First-principles data

With r²SCAN, we obtain for delafossite silver aluminate (No. 166) (remark: doubtful: two programs disagree under PBEsol) a directionally averaged hole effective mass (harmonic mean) of 1.173 m_0. With PET-MAD-S 1.6 (machine-learned potential), we obtain for HfTiV$_6$ (No. 11) (m/n superlattice, m = 2, n = 2) a heat of formation of 0.06 eV/atom.